First-principles data

1. MoP (molybdenum phosphide) [P-6m2]: vdW-DF-cx DOS within ~0.4 eV of EF 0.416 states/eV per atom
2. In2GaAlSb4 [I-4]: PET-MAD-S 1.6 (machine-learned potential) arithmetic mean of the Voigt and Reuss shear moduli 23.84 GPa, VRH-averaged elastic modulus E 60.85 GPa, elastic stiffness c11 66.81 GPa, elastic stiffness c12 34.61 GPa, elastic stiffness c13 34.77 GPa, elastic stiffness c33 65.90 GPa
3. LaAuGa6 [P4/mmm]: r2SCAN-L DOS within ~0.2 eV of EF 0.273 states/eV per atom
4. BaLaCuO4 [I4mm], +3% biaxial strain in the (001) plane: DFT-LDA DOS within ~0.2 eV of EF 0.238 states/eV per atom